DFT results

[DFT (r2SCAN)] ordered Cd0.25Zn0.75S (Amm2), biaxially strained by +0.8% in the (001) plane: longest center-to-vertex distance in the Cd coordination polyhedron = 2.501 Å, relative change in the (001) interplanar spacing = -1.026 %
[hybrid DFT (HSE06)] Zn2SiO4-II: calculated energy band gap = 4.74 eV [observed: Zn2SiO4 (willemite, R-3): band gap = 5.4 eV]
[HSE12s+SOC] Hf2CSe MAX phase: calculated energy band gap = 0.00 eV
[DFT (PBEsol)] Al4PAsSb2 (Amm2): m_e* = 0.17 m_0